non-crystalline Zr₁₃.₂Hf₁₂.₆Nb₆.₅O₆₇.₇ | DFT (r2SCAN) (remark: a learned potential made the glass) | zero-frequency dielectric constant: 22.9
non-crystalline SiC:H (20 at.% Si, 40 at.% C and 40 at.% H, 2.053 g/cm3) | DFT (r2SCAN) (remark: a learned potential made the glass) | zero-frequency dielectric constant: 6.16
non-crystalline Hf₁₅.₄Zr₉.₉Al₅.₅Si₃.₄O₆₅.₈ | DFT (r2SCAN) (remark: a learned potential made the glass) | zero-frequency dielectric constant: 17.4
non-crystalline Si₁₇.₉Ge₁₀.₄Mg₇.₅O₆₄.₂ | DFT (r2SCAN) (remark: a learned potential made the glass) | zero-frequency dielectric constant: 5.62
59SiO2-33SrO-8CaO glass (mol%) | DFT (r2SCAN) (remark: a learned potential made the glass) | zero-frequency dielectric constant: 7.82
non-crystalline Al₂₆Ge₇.₅Zr₄.₁O₆₂.₃ | DFT (r2SCAN) (remark: a learned potential made the glass) | zero-frequency dielectric constant: 10.1
amorphous Si68B32 at 2.209 g/cm³ | r2SCAN+rVV10 (remark: a learned potential made the glass) | Young modulus: 123 GPa | mean coordination number: 4.43 | average nearest-neighbor bond length: 2.157 angstrom | ΔE_form: 0.311 eV per atom | calculated pressure: -3.6 GPa
amorphous As40Se45S15 | a learned potential | dens.: 3.937 g/cm3 | number density n: 33.72 atoms/nm³ | mean coordination number: 2.405
amorphous Sn55In19Ge18Al8 oxide | r2SCAN+rVV10 (remark: a learned potential made the glass) | dens.: 6.045 g/cm3 | Young modulus: 120 GPa | mean coordination of the cations: 5.51 | average nearest-neighbor bond length: 2.030 angstrom | ΔE_form: -1.84 eV per atom
non-crystalline Hf₂₄.₁Ta₄.₆Si₃.₉O₆₇.₄ | r2SCAN with HSE06's shift (remark: a learned potential made the glass) | calculated optical band gap E_g from the Tauc plot: 4.95 eV | index of refraction at 633 nm: 2.042
non-crystalline Si–Y–Ca–O–N (30 at.% Si, 6.1 at.% Y, 4.5 at.% Ca, 30.9 at.% O and 28.5 at.% N) | r2SCAN with HSE06's shift (remark: a learned potential made the glass) | calculated optical band gap E_g from the Tauc plot: 4.78 eV | index of refraction at 633 nm: 1.851
non-crystalline Si–Al–O–N (38.4 at.% Si, 4.3 at.% Al, 5.7 at.% O and 51.6 at.% N) | r2SCAN+rVV10 (remark: a learned potential made the glass) | dens.: 3.011 g/cm3 | Young modulus: 237 GPa | mean coordination of the cations: 4.03 | average nearest-neighbor bond length: 1.747 angstrom | ΔE_form: -1.25 eV per atom
non-crystalline SiAsTe (atomic ratio Si:As:Te = 8:45:47) | r2SCAN+D3 (remark: a learned potential made the glass) | energy of formation per atom: 0.0958 eV per atom
non-crystalline SiN:H (55 at.% Si, 8 at.% N and 37 at.% H, 2.264 g/cm3) | r2SCAN with HSE06's shift (remark: a learned potential made the glass; this method failed a lab check: refractive index) | index of refraction at 633 nm: 3.377
non-crystalline Hf₂₂.₃Ti₆.₂La₅.₈O₆₅.₇ | r2SCAN+rVV10 (remark: a learned potential made the glass) | dens.: 7.845 g/cm3 | Young modulus: 128 GPa | mean coordination of the cations: 6.33 | average nearest-neighbor bond length: 2.159 angstrom | ΔE_form: -3.68 eV per atom
amorphous Si77Y23 oxynitride with 66% N | r2SCAN+rVV10 (remark: a learned potential made the glass) | dens.: 3.511 g/cm3 | Young modulus: 160 GPa | mean coordination of the cations: 4.55 | average nearest-neighbor bond length: 1.939 angstrom | ΔE_form: -1.87 eV per atom